According to rVV10, neutral antisite S on the Pt sublattice (S_Pt) (site 2 of 3) in monoclinic Pt₃SSe₇V in Pm, monoclinic (24-atom supercell) has a density of states within about 0.4 eV of the Fermi level of 0.360 states/eV per atom, a spin polarisation near the Fermi level of 42.60 %, a net spin moment of the cell of 2.669 μB and a largest spin moment on one atom of 1.301 μB. According to DFT-PBEsol, neutral antisite B on the Ga sublattice (B_Ga) in tetragonal BGa₂Ru₂Y in P4/mmm, tetragonal (24-atom supercell, elemental reference states) has a formation energy of 1.1 eV. At the DFT-PBEsol level, the (010) surface of Ti2TaNb3 in P-1 (5.3 Å film) shows a density of states within about 0.2 eV of the Fermi level of 1.772 states/eV per atom. According to MACE-MPA-0 (machine-learned potential), a neutral Y vacancy in a sheet of YHBrI (36-atom cell, from the pure elements) has a formation energy of 5.9 eV. According to optB88-vdW, the (11-20) surface of trigonal C₄NbSiTi₂ in P3m1, trigonal (8.1 Å slab) (remark: doubtful: it includes the strain energy of another functional's geometry) has a surface energy of 2.0 J/m2. At the vdW-DF-cx level, a neutral Sr-site vacancy (V_Sr) (site 2 of 2) in tetragonal Cu₂O₈Sr₅ in I4/mmm, tetragonal (45-atom supercell, elemental reference states) (remark: doubtful: it includes the strain energy of another functional's geometry) shows a formation energy of 7.5 eV. According to DFT (r2SCAN), a neutral O vacancy in SrLa2AlO in P4/mmm (30-atom cell) has a density of states within about 0.4 eV of the Fermi level of 0.588 states/eV per atom. According to hybrid DFT (HSE06), the (110) surface of monoclinic Bi₂O₇Si₂ in C2/m, monoclinic (11.1 Å slab) has an ionization potential of 7.0 eV. At the r²SCAN+D3(BJ) level, monoclinic ordered GeS₁.₅Se₀.₅ in Cm, monoclinic shows a lattice constant a of 10.79 Å, a lattice constant b of 5.919 Å and a lattice constant c of 6.009 Å. At the PBEsol+SOC level, substitutional Lu on the Ac site (Lu_Ac) in rhombohedral AcH₆Ir in R-3m, rhombohedral (1 out of 4) shows a computed widest gap near the Fermi level of 2.483 eV and a computed gap between filled and empty levels of 2.483 eV. At the hybrid DFT (HSE06) level, substitutional Bi on the Sn site (Bi_Sn) in cubic RhSn₂ in Fm-3m, cubic (1 out of 16) shows a density of states within about 0.4 eV of the Fermi level of 0.293 states/eV per atom. At the DFT (r2SCAN) level, substitutional O on the N site (O_N) (1-fold site) in rhombohedral LiN₃ (lithium azide) in R-3m, rhombohedral (1 out of 24) (remark: doubtful: the cell's symmetry or starting geometry may have kept it from a lower structure) shows a largest spin moment on one atom of 0.366 μB. According to DFT-PBEsol, TaMo7N8 in Cm has a density of states within about 0.4 eV of the Fermi level of 0.423 states/eV per atom. According to DFT-PBEsol, a neutral Rh vacancy in RhPt2Zn4 in I4/mmm (28-atom cell) has a density of states within about 0.4 eV of the Fermi level of 0.345 states/eV per atom. According to DFT-PBEsol, a neutral Sb-site vacancy (V_Sb) in orthorhombic AlIn₃P₂Sb₂ in Fmm2, orthorhombic (32-atom supercell) (remark: doubtful) has a net spin moment of the cell of 0.421 μB and a largest spin moment on one atom of 0.065 μB. According to DFT (r2SCAN), neutral antisite Si on the C sublattice (Si_C) in trigonal CGeSi in P-3m1, trigonal (24-atom supercell, elemental reference states) has a formation energy of -0.5 eV.